DFT results

Formula & Symmetry & Theory & Energy of mixing from NaNbO3 and KNbO3 in the R3c structure [meV/atom] \\
\hline
KNaNb2O6 & R3 & RPBE & 8.789 \\